First-principles data

Pd(Ag) (next to 8 Ca) in intermetallic Ca6IrAg5 (C2/m) (1 in 15) was studied in DFT (PBEsol), where its substitution energy equals -0.69 eV.
intermetallic La2Cu3ZnSn4 (P-4m2) was studied in DFT (PBEsol), where its D(E) averaged from about 0.4 eV below to about 0.4 eV above EF equals 0.300 states/eV per atom.
Ti2Cr2Al7Ga5 (I-42m) was studied in DFT (r2SCAN) (remark: doubtful: it includes the strain energy of another functional's geometry), where its mixing energy relative to TiCrAl6 and TiCrGa6 in the P4/mmm structure equals -21.14 meV per atom.
Within DFT (PBEsol), the (111) surface of cesium neptunium bromide (Cs2NpBr6) (Fm-3m) (12.7 Å film) is found to have an average nearest-neighbor distance ⟨dNN⟩ of 2.966 Å, a z_max − z_min of the slab's atomic positions of 9.472 Å and a shortest nearest-neighbor distance of 2.728 Å.
intermetallic Sc4Pd4SnPb (P4/m) was studied in PET-OMat-S (machine-learned potential), where its volume equals 19.7 Å^3/atom.
Within DFT (r2SCAN), Al(Pd) in intermetallic TaPd (P4/nmm) (1 in 16) is found to have a substitution energy of 0.48 eV.
In(Zn) (site 1 of 4) in magnesium mercury zinc telluride (Mg3HgZn4Te8) (P3m1) (1 in 12) was studied in PET-OMat-S (machine-learned potential), where its substitution energy equals 0.64 eV.
The (110) surface of cadmium selenide (CdSe) (P42/mnm) (7.9 Å film) was studied in DFT (PBEsol), where its valence band maximum below the vacuum level equals 5.95 eV. Measurements on CdSe (wurtzite, P63mc) find an ionisation energy of 6.62 eV ((110) face, photothreshold).